Calculated properties

Crystal; Case; Functional; Remark; Result
H:Si(100)-2×1 with both atoms of every dimer singly terminated; reaction Si-H* + InCl3 → Si-InCl2* + HCl (ligand exchange on a hydrogen-ended surface), 1.18 nm² cell; r2SCAN+rVV10; its k-points omit Γ, so the gap may be too wide; "vacuum-aligned highest occupied eigenvalue of the initial slab -5.26 eV; lowest unoccupied eigenvalue of the slab prior to the step (E_vac = 0) -3.56 eV"
clean monoclinic ZrO₂(1̄11) surface; etch step F2(g) → F (on 1 O and 1 Zr) + F (on 1 Zr), with the surface's Zr-O parted (F2 breaking its F-F bond), 1.33 nm² cell; r2SCAN+rVV10; -; "pre-reaction highest occupied energy level of the slab with respect to vacuum -6.88 eV; vacuum-referenced lowest unoccupied eigenvalue of the slab prior to the step -2.72 eV; dipole change Δμ per cell along the outward surface normal (adsorbed-product state minus starting surface) -0.34 e Å"